Simulation summary

## IrSnS4 (space group C2/m), sheet, 4 layers
rVV10 results
mean density of states in a window of roughly ±0.2 eV centred on EF: 0.703 states/eV per atom